ferroelectric orthorhombic HfO$_2$, Ti–O complex (Ti$_{\mathrm{Hf}}$–O$_{\mathrm{i}}$) by HSE06 -> metastable (−1/−2) defect level above the top of the valence band 1.82 eV, metastable (−1/−2) defect level below the bottom of the conduction band 4.27 eV, metastable (−4/−5) defect level above the top of the valence band 5.96 eV, metastable (−4/−5) defect level below the bottom of the conduction band 0.12 eV